DFT results

Compound	Symmetry	System	Method	Average bond length from Zr to its 12 closest atoms [Å]	Average bond length from Hf to its 12 closest atoms [Å]
MgHfZr	No. 10	superlattice with 1/1 periodicity	r2SCAN meta-GGA	3.180	3.177